First-principles data

formula	space group	system	method	remark	result
Cs2AgAuTe2	P-6m2	(11-20) surface, 7.1 Å film	DFT-HSE06	-	ionization potential (IP) 4.6 eV
Mn-Al compound MnAl	Pmma, No. 51	-	DFT-r2SCAN	-	volume per atom 14 Å³ per atom
La-Au compound LaAu₆	C2/c, No. 15	neutral Au vacancy (site 1 of 3), 28-atom cell, Au-rich	DFT-r2SCAN	-	energy of formation 0.7 eV
MnCo2Ga8	Cmmm	(110) surface, 6.4 Å film	DFT-PBEsol	-	surface energy per unit area 1.3 J/m²
Mn-Fe-Ga compound Mn₂FeGa	Fm3̄m, No. 225	(110)-oriented surface, 6.1 Å film	HSE12	doubtful	vacuum work function 4.4 eV
SeTeU	Pnma, No. 62	(110)-oriented surface, 7.3 Å film	DFT-PBEsol	-	net magnetization 0.7 μB per atom
titanium ruthenium germanide (Ti₄Ru₅Ge)	P4/mmm, No. 123	(110)-oriented surface, 8.6 Å film	HISS	-	vacuum work function 4.6 eV
AsS₃Sb	Pnma, No. 62	substitutional Cl on the S site (2-fold site), 1 in 24	r²SCAN+D3(BJ)	-	average nearest-neighbor distance at the 2-coordinate dopant site 2.769 Å; change in average atomic volume 3.039 %
yttrium palladium zinc germanide (YPdZnGe₂)	I4̄m2, No. 119	substitutional Si on the Ge site, 1 in 10	DFT-PBEsol	-	electronic density of states near the Fermi level (within about 0.4 eV) 0.221 states/eV per atom
GeMg₂O₄	Fddd, No. 70	(001)-oriented surface, 5.4 Å film	DFT-r2SCAN	-	surface energy per unit area 1.1 J/m²
Th-Pd-Pb compound ThPdPb	F4̄3m, No. 216	substitutional Co on the Pd site, 1 in 8	DFT-HSE06	doubtful: it includes the strain energy of another functional's geometry	substitution energy 2.5 eV
Cd₃Hg₃S₅Se	P1, No. 1	neutral S interstitial, 36-atom cell	DFT-r2SCAN	-	maximum atomic displacement in the host lattice 0.946 Å